rhombohedral AcHICl [R3m] was studied in r2SCAN+rVV10, where its root mean square atomic displacement (Ac, ∥ c, 298 K) equals 0.148 Å, its 298 K rms displacement ⟨u_⊥c²⟩^(1/2) of actinium atoms equals 0.085 Å, its root mean square atomic displacement (H, ∥ c, 298 K) equals 0.206 Å, its 298 K rms displacement ⟨u_⊥c²⟩^(1/2) of hydrogen atoms equals 0.148 Å, its root mean square atomic displacement (I, ∥ c, 298 K) equals 0.133 Å and its 298 K rms displacement ⟨u_⊥c²⟩^(1/2) of iodine atoms equals 0.128 Å.